DFT results

Within HSE06, KBrF6 (R-3m) is found to have a theoretical smallest direct gap of 5.094 eV.
ordered Cr<sub>3</sub>Sn<sub>0.5</sub>Si<sub>0.5</sub> (P3) was studied in PET-OMat-S (machine-learned potential), where its volume equals 12.6 Å³ per atom.
SrZn<sub>2</sub>InGe (I4mm) was studied in r2SCAN, where its volume equals 22.1 Å³ per atom.
Hf<sub>2</sub>Co<sub>6</sub>B (Fm-3m) was studied in r2SCAN-L (remark: doubtful: it includes the strain energy of another functional's geometry), where its formation energy equals -0.39 eV per atom.